Calculated properties

Compound; Space group; Case; Method; EA [eV]
InCu3O2; Cmce; (110)-oriented surface, film thickness 9.2 Å; N12; 3.80